1. BaMn2Sb2 (I4/mmm, no. 139): DFT (PBE) net magnetic moment μ 0.00 μ_B/atom
2. Eu2OsH6 (P63mc, no. 186): r2SCAN meta-GGA net magnetic moment μ 1.56 μ_B/atom
3. Rb2Pt4AgTl3 (P-4m2, no. 115): r2SCAN meta-GGA net magnetic moment μ 0.00 μ_B/atom
4. Si2BON3 (R-3c, no. 167): r2SCAN meta-GGA net magnetic moment μ 0.00 μ_B/atom
5. YAuBi (Pnma, no. 62): r2SCAN meta-GGA net magnetic moment μ 0.00 μ_B/atom
6. LuHS (P-6m2, no. 187): r2SCAN meta-GGA net magnetic moment μ 0.00 μ_B/atom
7. PbTi(AsO4)2 (C2/m, no. 12): r2SCAN meta-GGA net magnetic moment μ 0.00 μ_B/atom
8. Tl6SnI10 (P-31c): r2SCAN+rVV10 net magnetic moment μ 0.00 μ_B/atom